crystal  symmetry  system  theory  remark  result
ZrC  Fm-3m  Y migration by the vacancy mechanism, on Zr's site, paired with a vacancy of Zr  DFT-r2SCAN  -  Bader charge of Y (in the lowest state) 1.73 e; magnetic moment of Y (in the lowest state) 0.11 μB; relaxation volume (in the lowest state) 7.0 Å³; shortest Y-C distance (in the lowest state) 2.39 Å
cubic Y₂O₃  -  Ni dopant on an Y site, charge +1, on the Y site with 6 O at 2.28 Å, atom: Y with 6 O at 2.22 to 2.33 Å, 4.0 Å from the defect  DFT-r2SCAN  -  Bader charge of Y (ground state) 2.20 e; change in the Bader charge of Y (from the perfect crystal) 0.00 e
an extra Y atom in amorphous Ta50N32O18  -  relaxed from the largest voids, mean over sites  DFT-r2SCAN  a learned potential made the glass  Bader charge of Y (at the easiest hop's saddle) 2.01 e; Bader volume of Y (at the easiest hop's saddle) 13.4 Å³; magnetic moment of Y (at the easiest hop's saddle) 0 μB; distance from Y to its nearest atom (at the easiest hop's saddle) 2.15 Å
Al₃Sc  Pm3̄m, no. 221  vacancy-assisted Y migration, starting from Y_Al + V_Al, lowest-energy pair with Y moved to the Sc site  DFT-r2SCAN  -  Bader charge of Y (in the lowest state) 1.18 e; magnetic moment of Y (in the lowest state) 0.03 μB; relaxation volume (in the lowest state) 18.6 Å³; shortest Y-Al distance (in the lowest state) 2.88 Å; shortest Y-Sc distance (in the lowest state) 2.96 Å
α-Al₂O₃  R3̄c, no. 167  Y dopant on an Al site adjacent to a Cl dopant on an O site, charge +1, atom: Y with 9 O at 2.02 to 3.00 Å and 1 Cl at 2.54 Å, part of the defect  DFT-r2SCAN  -  Bader charge of Y (ground state) 2.14 e